one Fe atom on free-standing monolayer 1T-PtS2 with one S vacancy in the upper face by RPBE on r²SCAN+rVV10 geometries (remark: the same calculation in r2SCAN+rVV10 missed its lab check; a lower state that displaces an atom of the sheet isn't counted) => binding energy (at its deepest site, against the free atom, positive if bound) 3.22 eV, energy relative to an adatom on the pristine sheet (at its deepest site) -1.57 eV